DFT results

Compound  Symmetry  System  Functional  Work function [eV]
orthorhombic Pd2Se  #62  (111) slab  r2SCAN  5.13
NiAs-type CrSe  P63/mmc  (21-30) surface  r2SCAN+rVV10  4.49
tetragonal MnCo3  #123  (111) slab  r2SCAN  4.77
ScNi4P2  R-3m  (01-18) surface, no spin  r2SCAN  3.98